Computed values

tetragonal Ce1 Li1 O1 Se1 (P4/nmm); r2SCAN; m$_e$* in the ab plane 3.0 m₀